Computed values

r2SCAN gives Cd replacing Ti in Ti₄O₅ [I4/m, #87] (1/16 substitution) a mean distance from the doped site to its 6 nearest neighbours of 2.212 Å.
r2SCAN gives Br replacing Te (site 1 of 3) in Ag₈SeTe₃ [P1, #1] (1/6 substitution) a mean distance from the doped site to its 6 nearest neighbours of 3.043 Å and a change in volume per atom of -3.177 %.
r2SCAN predicts that W replacing Bi in Sc₂BiS [R3̄m, #166] (1/7 substitution) (remark: doubtful) has a mean distance from the doped site to its 6 nearest neighbours of 2.901 Å.
HSE06 predicts that P replacing O (next to 5 Li and 1 Nb) in Li₃NbO₄ [I4̄3m, #217] (1/16 substitution) has a mean distance from the doped site to its 6 nearest neighbours of 2.416 Å and a change in volume per atom of 9.702 %.